Computed values

According to DFT-r2SCAN, largely disordered CdMg deposited on a-ZrO2, with 7 interfacial O atoms per nm² (remark: a learned potential made the glass; this method failed its lab check) has an effective work function (EWF) of 4.031 eV. According to r2SCAN with HSE06 band edges, the TaNi2/InGaP2(001) interface (remark: this method failed its lab check) has an n-SBH of 0.78 eV and a p-SBH of 0.96 eV. At the DFT-r2SCAN level, MoTi deposited on a-ZrO2 (remark: a learned potential made the glass) shows a separated-electrode WF of 3.792 eV and a work of separation W_sep without relaxation of 3.738 J/m². At the r2SCAN+rVV10 level, P21/c La2SiO5(100) on Pnma YF3(101) shows an ideal work of separation of 1.23 J/m², a shortest interatomic distance across the interface of 2.19 Å and a potential step due to the interface dipole of -1.56 eV. According to r2SCAN+rVV10, the TiO2(101) (P4_2/mnm)/BaMoO4(101) interface has an ideal work of separation of 0.85 J/m², a shortest interatomic distance across the interface of 1.94 Å and a potential step due to the interface dipole of 2.26 eV. According to r2SCAN+rVV10 with HSE06 band edges, MgS(100) with a Sr3Sn2O7(100) overlayer has an Ev(Sr3Sn2O7) - Ev(MgS) of -1.95 eV and an Ec(Sr3Sn2O7) - Ec(MgS) of -1.65 eV. According to DFT-r2SCAN, TaNi3 on AlGaN2(000-1) has an interfacial energy per unit area (γ_int) of 2.99 J/m². According to r2SCAN with HSE06 band edges, AuPb3 on SiGe(001) (remark: this method failed its lab check) has an n-SBH of 0.83 eV and a p-SBH of 0.21 eV.